Simulation summary

- cubic CoSi (space group P2$_{1}$3, cubic), isolated 1.1 nm thick (100) slab, 20 atomic layers, both faces Co/Si-terminated and cut 0.87 Å above the next Co/Si layer, with 5.2 O atoms/nm² adsorbed in an ordered layer on the top face, 300 K, current along the more conductive in-plane <100> axis: PBEsol on rescaled r2SCAN geometries (remark: not checked against measurements) conductance per unit width in the ballistic limit 3.65 G₀/nm, ballistic Landauer conductance per cross-sectional area G/A 0.258 ×10¹⁵ S/m², ballistic conductance per unit area relative to bulk 3.41, bulk-normalized conductivity (CRTA, same τ as bulk) 2.32, ratio of majority-spin to total ballistic conductance 47 %
- initially bare m-ZrO$_{2}$($\bar{1}$11) at an oxygen replacement density of 5.3 nm⁻², with 2 Cl taking the place of each O, 1.33 nm² cell: r2SCAN+rVV10 (remark: a rebuilt layer, which a real surface needn't reach) average Bader atomic charge before the modification, for lifted surface Zr bonded to 6 of the added Cl 2.65 e, mean q$_{Bader}$(Zr) after modification, lifted surface Zr bonded to 6 added Cl atoms 2.40 e